At the r2SCAN+rVV10//rev-vdW-DF2 level, the reaction Mo((CH3)3CN)2(N(CH3)2)2(g) + 9 CH3CH2OH(g) → Mo(s) + 9 CH3CHO(g) + 2 N2(g) + 12 CH4(g) (remark: this method missed its lab check, putting depositions too far uphill) shows a reaction energy (electronic) of 1.24 eV, a ΔrG at 200 °C, pi = 1 bar for every gas of -9.46 eV, a ΔrG at 300 °C, pi = 1 bar for every gas of -11.34 eV and a ΔrG at 400 °C, pi = 1 bar for every gas of -13.21 eV. According to rev-vdW-DF2, the reaction 3 IrF6(g) + 19 SiH2I2(g) → Ir3Si5(s) + 9/2 SiF4(g) + 19/2 SiI4(g) + 19 H2(g) (remark: this method missed its lab check, putting depositions too far uphill) has a reaction energy (electronic) of -46.90 eV, a ΔrG at 200 °C, pi = 1 bar for every gas of -51.06 eV, a ΔrG at 300 °C, pi = 1 bar for every gas of -51.81 eV and a ΔrG at 400 °C, pi = 1 bar for every gas of -52.61 eV.